Simulation summary

According to PBE0-D3(BJ)/SMD//B3LYP-D4, the aqueous cleavage of the Si-O bond of SiH2(OSiH3)-OSiH3 (a cluster model of hydrogen silsesquioxane) by HF2⁻ (3 further explicit waters, etchant at 1 mol/L, associative path) (remark: this method missed its lab check; the change with temperature is unreliable) has a log₁₀(k_TST/s⁻¹) per bond (80 °C, [etchant] = 1 M) of 3.8.

At the rev-vdW-DF2//r2SCAN+rVV10 level, SiMe3Cl adsorbed on hydroxylated hexagonal La2O3(0001), with 10.0 OH per nm² (molecularly adsorbed at 0.83 per nm²) (remark: not checked against measurements; one of several forms of this termination; the surface is metastable, as it has a lower form; at best metastable, as a reacted form is lower in r2SCAN+rVV10) shows an energy of adsorption, negative when adsorption is favorable of -0.51 eV.

At the r2SCAN + T-matrix and Boltzmann transport level, Ru on B's site in cubic BAs (F-43m) (charge +1, no free-carrier scattering, 1e20 defects/cm³) (remark: this method missed its lab check on dopants that give free carriers) shows an average inverse relaxation time for phonon-defect scattering at 1.5 THz (force-constant change ΔK only) of 0.13 ns⁻¹, an average inverse relaxation time for phonon-defect scattering at 2 THz (force-constant change ΔK only) of 0.44 ns⁻¹, an average inverse relaxation time for phonon-defect scattering at 3 THz (force-constant change ΔK only) of 3.4 ns⁻¹, an average inverse relaxation time for phonon-defect scattering at 4 THz (force-constant change ΔK only) of 86 ns⁻¹, an average inverse relaxation time for phonon-defect scattering at 6 THz (force-constant change ΔK only) of 55 ns⁻¹ and an average inverse relaxation time for phonon-defect scattering at 8 THz (force-constant change ΔK only) of 26 ns⁻¹.

According to a collision-limit estimate on r2SCAN-D4//PBE0-D3(BJ), the gas-phase reaction AlH3(NH3) → AlH3 + NH3 (remark: not checked against measurements) has a log10 of an upper bound on the high-pressure rate constant in s⁻¹ at 200 °C of 3.6, a log10 of an upper bound on the high-pressure rate constant in s⁻¹ at 300 °C of 5.9 and a log10 of an upper bound on the high-pressure rate constant in s⁻¹ at 400 °C of 7.4.

According to TASK on r2SCAN geometries, β-Ga2O3 (space group C2/m) doped with 6.3×10²⁰ cm⁻³ W substituting for 1.67% of the Ga (dopants: neutral and periodic, site neighbors: 6 O, lattice: undoped r2SCAN, site symmetry: m, SOC: off) (remark: not checked against measurements) has a theoretical mean energy of the lowest majority-spin W d level in the gap (above the valence band edge) of 3.41 eV, a theoretical bottom of the lowest majority-spin W d level in the gap (above the valence band edge) of 3.41 eV, a theoretical top of the lowest majority-spin W d level in the gap (above the valence band edge) of 3.41 eV, a filling of the lowest majority-spin W d level in the gap of 100 % and a share on W of the lowest majority-spin W d level in the gap of 81 %.

At the scalar-relativistic LDA level, an isolated pair of neutral In and Pb atoms (lowest electronic state found, relative to the separate atoms) (remark: not checked against measurements) shows an interatomic potential at 0.4 Å of 8727.9 eV, an interatomic potential at 0.45 Å of 6112.5 eV, an interatomic potential at 0.5 Å of 4433.2 eV, an interatomic potential at 0.6 Å of 2497.3 eV, an interatomic potential at 0.7 Å of 1447.8 eV and an interatomic potential at 0.8 Å of 865.5 eV.

At the ωB97X-D3(BJ) level, the gas-phase ligand exchange NbBr5 + BH3 → NbHBr4 + BH2Br shows a r_Nb–H (new bond in product 1) of 1.69 Å, a BO_Mayer(Nb–H) of the new bond in product 1 of 0.94, a Hirshfeld charge q(Nb) in the first product of 0.59 e, a new B–Br bond length in the second product of 1.89 Å, a B–Br Mayer bond order in the second product (new bond) of 1.34 and a Hirshfeld atomic charge of B in the second reaction product of 0.15 e.

According to r2SCAN+rVV10, the reaction SnCl3* + F* + SiCl4(g) → SnCl4* + SiFCl3(g) at a top Sn atom (originally bonded to 5 O and 1 F) on fluorinated (110) surface of rutile SnO2 bearing 9.3 F atoms per nm² (1.29 nm² slab cell) (remark: not checked against measurements; a state may be metastable; sensitive to the slab's thickness; the last uptake includes an O atom's return to its site) has a reaction energy of ligand uptake of 0.18 eV.

At the HSE06 on r2SCAN geometries level, tetragonal SnO2 (P42/mnm) with 4.17% of the Sn atoms replaced by Mo (1.1×10²¹ cm⁻³) (neutral dopants arranged periodically, fixed undoped r2SCAN cell, without spin-orbit interaction) (remark: not checked against measurements) shows a root-mean-square matrix element for electron scattering by dopants, multiplied by the cell volume, at wavevector transfer 0.65 Å⁻¹ and 1.50 eV from the band edge of 60 eV Å³.

According to optB88-vdW//rev-vdW-DF2, the reaction Ti(CH3CH(CH3)O)3(NH2)* → Ti(CH3CH(CH3)O)2(NH2)* + CH3CH(CH3)O* on N/Ti-terminated TiN(100) (remark: this method puts whole depositions too far uphill) has a reaction energy with each species adsorbed separately of 1.42 eV.

According to transition-state theory on RPBE with PBEsol's prefactor, Cu/Cu(111), single adatom at an A-type step with alternating Cu and W edge atoms (remark: the same calculation in r2SCAN+rVV10 missed its lab check on barriers; the slab's magnetism may be an artefact; the added element's arrangement is assumed) has a rate constant k(25 °C) per path for hops along the step's lower edge of 450000 s⁻¹, a rate constant k(100 °C) per path for hops along the step's lower edge of 1.1e+07 s⁻¹, a rate constant k(250 °C) per path for hops along the step's lower edge of 4.4e+08 s⁻¹ and a rate constant k(400 °C) per path for hops along the step's lower edge of 3.4e+09 s⁻¹.

At the r2SCAN-D4//PBE0-D3(BJ) level, the gas-phase reaction Pd(dmap)2 + H2O → Pd(OH)(dmap) + Hdmap (dmap: 1-dimethylamino-2-propoxo) (remark: not checked against measurements; the saddle lies below the separated products; the barrier from the reactants' complex may be much higher) shows a ΔH‡ (298 K), one step, relative to separated reactants of 46.8 kJ mol⁻¹.